amorphous Ga-Zn oxide (Ga:Zn = 1:5), Zn atom (bonded to 3 O; to 5 O without the defect; 3.60 Å from the defect) at an O vacancy holding one H (charge +1; as H on metal; the missing O was bonded to 2 Ga and 1 Zn; nearest metals Ga at 1.7 Å, Zn at 2.0 Å, Ga at 2.9 Å, Zn at 3.1 Å and Ga at 3.4 Å) | LAK on r2SCAN geometries (remark: such values missed their lab check; a learned potential made the glass; the sign means little, as η is near 1) | C_Q(⁶⁷Zn): -45.8 MHz
single Bi atom adsorbed on monolayer WS2 | r2SCAN+rVV10 (remark: this method missed its lab check on metal adatoms) | adsorption energy relative to the free atom (negative = bound): -0.276 eV
stibnite (Sb2S3), Sb-site Ag (Ag_Sb), substitutional on Wyckoff letter c (multiplicity 4), sulfur coordination number 6, mean neighbour distance 2.84 Å | r2SCAN+rVV10 with HSE06 band edges (remark: a lower state may be missing; less sure for a partly filled d or f shell; a charge may not be stable) | ε(-2/-4) − Ev: 1.64 eV | Ec − ε(-2/-4): 0.19 eV
MoSi2 (I4/mmm, No. 139), (001) cleavage through a layer of substitutional Nb on Mo sites, C11b, Nb areal density 2.44 atoms/nm², i.e. 1 per 4 primitive cells of the cleavage plane, no net charge, cleavage between layers separated by 1.33 Å, symmetric Si termination | r²SCAN | rigid decohesion energy at an opening of 2.2 Å: 4.631 J/m² | decohesion energy for complete rigid separation: 4.991 J/m²
zincblende GaAs, As-site Sn (Sn_As), charge state +1, 2 unpaired electrons, free-carrier scattering neglected, defect concentration 1 × 10²⁰ cm⁻³ | r2SCAN + T-matrix and Boltzmann transport (remark: this method missed its lab check on dopants that give free carriers; the defect's scattering is probably a little low; leaves out scattering by the defect's spin or reorientation; rough, as its electronic state depends on the k-points; sensitive to a small gap between the defect's levels) | mode-averaged phonon-defect scattering rate at ν = 0.5 THz: 0.052 ns⁻¹ | mode-averaged phonon-defect scattering rate at ν = 1 THz: 1.2 ns⁻¹ | mode-averaged phonon-defect scattering rate at ν = 1.5 THz: 14 ns⁻¹ | mode-averaged phonon-defect scattering rate at ν = 2 THz: 92 ns⁻¹ | mode-averaged phonon-defect scattering rate at ν = 3 THz: 64 ns⁻¹ | mode-averaged phonon-defect scattering rate at ν = 4 THz: 19 ns⁻¹
Ir (Fm-3m), randomly placed As atoms on Ir sites, 2.9 per 100 lattice sites | r2SCAN on PBEsol geometries | DOS at EF: 0.86 states/(eV atom)
diffusion of the pair of substitutional S and a vacancy on Al sites along the coincidence interface of Al3Sc(111) with Ru(0001), coincidence lattice with 3:13 surface cells, θ = 16.1°, ε(Ru) = 2.7%, 2.7% | GGA-PBEsol (remark: the same calculation in r2SCAN missed its lab check; an idealized interface) | E_segr vs the same defect in bulk Al3Sc (<0 = bound): -0.81 eV
amorphous ternary oxide containing gallium and zinc in a mole ratio of 1 to 1, O atom (bonded to 1 Ga and 3 Zn; 3.82 Å from the defect) at an O vacancy (charge +2; the missing O was bonded to 1 Ga and 2 Zn; nearest metals Zn at 1.9 Å, Ga at 2.4 Å, Zn at 2.4 Å, Ga at 2.7 Å and Zn at 2.8 Å) | r²SCAN (remark: not checked against measurements; a learned potential made the glass; without the cell's charged background, about 0.2 eV higher per unit of positive charge; with the core hole its sign may differ) | initial-state ΔBE(O 1s) vs. the O mean in the defect-free film: 0.41 eV | defect-induced initial-state shift in the O 1s binding energy of the same atom: -0.19 eV
the (20-21)[1-210] symmetric tilt grain boundary in hcp Ru, pulled along its normal at 0 K with the lateral lattice held, 44-site bicrystal 2.7 Å across at its narrowest with boundaries 13 Å apart, 450 eV cutoff, strain counted from the clean bicrystal's length, tension positive | RPBE (remark: not fully relaxed) | normal component of stress at 15% extension: 23.2 GPa
(001) facet of monoclinic-phase HfO2, fluorinated to 7.6 bridging F per nm², surface Hf atom (bonded to 4 O and 2 F, and to F of the adsorbate; 1.0 Å below the adsorbate-free surface's top heavy atom) beside intact adsorbed BF3, coverage 0.95 × 10¹⁴ cm⁻² | HSE06 ΔSCF on r2SCAN+rVV10 geometries (remark: its lab check passed, but had no case like this; one of several forms of this termination; the surface is metastable, as it has a lower form; less sure for a transition metal in a compound) | ΔEB(Hf 4f7/2) relative to the substrate line: 0.31 eV
excess fluorine atom in a-Ta50N32O18, no ZPVE, mean of per-cell values | PBEsol on rescaled r2SCAN geometries (remark: not checked against measurements; a cell of the glass isn't fully settled; the settled glass's own saddles weren't calculated, which makes the barrier unsure; for H in metallic glasses such barriers are mostly above the measured ones; a learned potential made the glass) | permeation activation energy (per atom, referenced to gas-phase F2): -1.11 eV
uncovered, distorted (100) face of TaN in its cubic phase, C atom (bonded to H, 2 C and Mg, and to Ta of the surface; C-C 1.42 to 1.43 Å, C-Mg 2.38 Å, C-surface Ta 2.81 Å) of intact adsorbed MgCp2, coverage 0.65 × 10¹⁴ cm⁻² | r2SCAN ΔSCF on r2SCAN+rVV10 geometries (remark: not checked against measurements; the thin slab distorts; the surface is metastable, as it has a lower form; partly dissociated, with a bond stretched by over 18%; the slab is probably too thin, so it may be 0.4 eV off) | core-level C 1s binding-energy shift (relative to C bonded to H, 2 C and Mg in gaseous MgCp2, after adding the adsorbate-free surface's work function): -1.54 eV | initial-state part of the C 1s shift (relative to C bonded to H, 2 C and Mg in gaseous MgCp2, after adding the adsorbate-free surface's work function): 0.69 eV | final-state (screening) part of the C 1s shift (relative to C bonded to H, 2 C and Mg in gaseous MgCp2, after adding the adsorbate-free surface's work function): -2.23 eV
Si(100)-(2×1) slab fully Cl-capped at the dimers, one Cl per dimer atom, etch step (*Si)SiCl3 + Br(g) → *Si• + SiBrCl3(g) (Br• breaking the last Si-Si back bond; once the site has reacted with 2 Cl2), 1.18 nm² supercell | r2SCAN+rVV10 (remark: this method missed its lab check on barriers; a lower path may exist; includes the strain of a crowded layer; its electronic state is in doubt; semilocal DFT tends to lower or remove radicals' barriers) | reverse activation barrier relative to the adsorbed products: 4.45 eV
H interstitial near the Si3N4/GaN(1-100) interface, 5.8 Å into the GaN from interface 2, bonded to 1 Ga + 1 N at charge +1, bonded to 3 Ga at charge -1 | r²SCAN (remark: one site in one model; a metastable level in HSE06; the H stays a proton, with its electrons on the stack's own atoms; the same calculation in HSE06 missed its lab check) | trap energy ET − EV for the 0/-1 transition, with respect to the GaN valence band: 1.51 eV
aqueous Si-O scission with H3PO4 as the etching species (SiF3-OSiH3 cluster for SiO2), without additional explicit water molecules, etchant 1 mol L⁻¹, associative route | ωB97M-V/SMD//B3LYP-D4 (remark: this method missed its lab check) | relative Gibbs energy of the pre-reactive complex (25 °C, separated reactants as zero): 21.6 kJ/mol | G(TS1) − G(separated reactants) for Si–O formation at 25 °C: 26.3 kJ/mol | Gibbs free energy of the first intermediate (adduct) relative to the separated reactants at 25 °C: 21.6 kJ/mol | Gibbs free energy change from the separated reactants to the second intermediate, an adduct, at 25 °C: 46.1 kJ/mol | free energy of the third transition state (Si-O bond breaking) with respect to the isolated reactants at 25 °C: 56.0 kJ/mol | Gibbs free energy change from the separated reactants to the product complex at 25 °C: 41.4 kJ/mol
polar orthorhombic (Pca21) HfO2 with Se on 3.12% of the anion sites, stress-free Hf32O62Se2 supercell, uniform polarization switching with interchange of the polar and nonpolar layers | r2SCAN+rVV10 (remark: this method missed its lab check; real films switch at far lower fields) | intrinsic coercive field for forward switching, from the steepest slope of the energy path: 16.8 MV/cm | backward-switching intrinsic Ec, from the steepest gradient of the energy–polarization path: 12.1 MV/cm